We ran r2SCAN+rVV10 on La$_{8}$As$_{4}$P$_{3}$S (R$\bar{3}$m, no. 166) and found that its electric field gradient V$_{zz}$ at P is 0.40 ×10²¹ V/m², its asymmetry parameter of the electric field gradient at P is 0.44, its electric field gradient V$_{zz}$ at S is -0.22 ×10²¹ V/m², its asymmetry parameter of the electric field gradient at S is 0.00, its S quadrupolar coupling constant C$_{Q}$ (absolute value) is 0.376 MHz and its highest pure quadrupole resonance frequency of sulfur is 0.188 MHz.